DFT results

[DFT-PBEsol] hexagonal Ni₆BSi₂ (P6̄2m), -0.8% uniaxial deformation along [0001]: density of states within about 0.2 eV of the Fermi level = 0.439 states/eV per atom, energy relative to the unstrained cell = 0.185 meV/atom, uniaxial stress, positive in tension = -0.721 GPa
[DFT-PBEsol] Ni3Sb (P63/mmc): density of states within about 0.2 eV of the Fermi level = 0.775 states/eV per atom